Simulation summary

Hf2NbGa [P4/mmm]
functional: PBEsol
calculated band gap: 0.00 eV

LaRu2Ga2B [P4/mmm], Cd substituting for Ga, 1 in 8
functional: PBEsol
substitution energy: 1.26 eV

Li2O, (311) film, about 14 Å thick
functional: HSE06
calculated band gap: 3.90 eV

CrPd₂Au₆ [#12]
functional: r²SCAN
remark: not the ground state
shortest distance between two atoms: 2.805 Å

Tl₂ZnF₄ [#139], (100) surface, 8.2 Å film
functional: PBEsol
surface energy: 0.23 J/m²

Hg₂ZnS₃ [#5], Ga_Hg defect, 12.5% Ga
functional: HSE06+D3(BJ)
remark: doubtful: the moment doesn't fit the electron count, so bands are partly filled on this k-mesh
calculated widest gap near the Fermi level: 1.199 eV
calculated gap between filled and empty levels: 0.000 eV
net spin moment of the cell: 0.500 μB
largest spin moment on one atom: 0.134 μB

Nb2GaC [R-3m], neutral Nb vacancy, 28-atom cell
functional: rMS-RPBEl
density of states within about 0.4 eV of the Fermi level: 0.412 states/eV per atom

NbMoCr₄ [#216], neutral V_Cr defect, 24-atom cell
functional: MVS
density of states within about 0.4 eV of the Fermi level: 1.112 states/eV per atom

Mg₂YSi₂ [#123], neutral Si_Mg defect (site 2 of 2), 30-atom cell
functional: r²SCAN
density of states within about 0.4 eV of the Fermi level: 0.353 states/eV per atom

GaPbIO₆ [#149]
functional: BLYP
hole mass (harmonic mean over directions): 0.666 m_e

TiTaMoRh [#216], (110) surface, 11.1 Å film
functional: PBEsol
density of states within about 0.2 eV of the Fermi level: 0.654 states/eV per atom

AgNCO [P21/m]
functional: r²SCAN+D3(BJ)
formation energy: -0.31 eV per atom
expt.: formation enthalpy -22.8 kcal/mol (cyanate, 298 K)

Ca₂IrPt₃Al₄ [#21], Si_Al defect (site 1 of 3), 1 in 12
functional: r²SCAN
density of states within about 0.4 eV of the Fermi level: 0.390 states/eV per atom

TiIrSi [#157], neutral V_Si defect (next to 6 Ir and 3 Ti), 27-atom cell
functional: BEEF-vdW
remark: doubtful: the average over energy may be far from the value at the Fermi level itself, and can even change the other way
density of states within about 0.4 eV of the Fermi level: 0.658 states/eV per atom

ZnCd3As4O14 [P1]
functional: MACE-MPA-0 (machine-learned potential)
remark: doubtful: the cell and its end members may not have kept one structure
energy of mixing from Zn2As2O7 and Cd2As2O7 in the P-1 structure: 1.493 meV/atom

EuGa [#12]
functional: PET-OMat-S (machine-learned potential)
lowest optical phonon at the zone centre (negative if imaginary): 46.15 cm⁻¹

Sr₂FeNbO₆ [#14], (010) surface, 11.1 Å film
functional: HISS
remark: not the ground state
largest spin moment on one atom: 4.175 μB

TiGeO₄ [#119], (100) surface, 7.4 Å film
functional: PBEsol
electron affinity: 4.25 eV

Nb₃SiN [#63], (110) surface, 6.3 Å film
functional: PBEsol
surface energy: 2.64 J/m²

Mg₂FeTaO₆ [#146]
functional: SevenNet-0 (machine-learned potential)
remark: not the ground state
elastic constant C44: 67.01 GPa
Poisson's ratio (Hill average): 0.300

MgAgCl₃ [#162]
functional: r²SCAN
electron effective mass: 0.48 electron masses

ordered Sc₀.₈₇₅Al₀.₁₂₅N [#10], neutral V_Sc defect (site 2 of 5), 32-atom cell
functional: r²SCAN
remark: doubtful: the moment doesn't fit the electron count, so bands are partly filled on this k-mesh
net spin moment of the cell: 1.69 μB
largest spin moment on one atom: 0.193 μB

orthorhombic BaSi2 [Pnma], Mn substituting for Si (site 2 of 3), 1 in 16
functional: PBEsol+SOC
net spin moment of the cell: 4.993 μB
largest spin moment on one atom: 3.631 μB
largest orbital moment on one atom, in size: 0.012 μB

Co₃Ga₂ [#123], (110) surface, 5.9 Å film
functional: HSE03
calculated band gap: 0.00 eV